Computed values

PBEsol run on Cr-Fe-Zn compound CrFeZn2 (P4/mmm, tetragonal) (remark: not the ground state) finished: cell parameter a = 3.010 Å, lattice constant c = 5.636 Å, crystal density = 7.760 g cm⁻³, average nearest-neighbour interatomic distance = 2.540 Å
PBE run on W2TeO9 (Imma, orthorhombic), 67% unlike-species pairs, Imma ordering finished: electron effective mass = 0.52 m_0
r2SCAN run on Ag-In compound Ag2In (Cm, monoclinic), biaxially strained by -1.2% in the (001) plane finished: longest In–X distance (X = first-shell neighbor) = 3.114 Å, perpendicular strain ε_⊥ along the (001) normal = 1.468 %
PBE run on indium silver oxide In3Ag5O4 (Cm, monoclinic) (remark: doubtful: it relaxed to a cell whose proportions differ from the given one's by over 8%) finished: atomic volume = 20.1 Å³ per atom
vdW-DF run on SiIn (P63mc, hexagonal) finished: ΔE_f = 0.48 eV atom⁻¹
PBE run on calcium cadmium fluoride Ca3CdF8 (Cmmm, orthorhombic), -3% [001] uniaxial strain finished: atomic volume = 13.8 Å³ per atom
r2SCAN0 run on ordered Sb2Se0.5Te2.5 (Cm, monoclinic), at 8 gigapascals finished: theoretical VBM–CBM gap = 0.00 eV
PBE run on Si3H (P-3m1), +2% biaxial strain in the (0001) plane finished: theoretical minimum direct band gap = 1.034 eV
HSE06@PBE run on Pb6S3SeTe2 (P2/m, monoclinic) finished: theoretical VBM–CBM gap = 0.53 eV
PET-OMat-S (machine-learned potential) run on Ti8CN7 (Cmmm, orthorhombic), biaxially strained by +2% in the (001) plane finished: atomic volume = 10.0 Å³ per atom
GW (G₀W₀@PBE) run on Al2S3 (Cc), on the lattice of Al2Se3 finished: theoretical VBM–CBM gap = 4.09 eV [lab value: unstrained Al2S3 (wurtzite): band gap 4.1 eV (298 K)]
HSE06 run on zirconium silicate (Ima2, orthorhombic), at 3 gigapascals finished: theoretical minimum direct band gap = 5.992 eV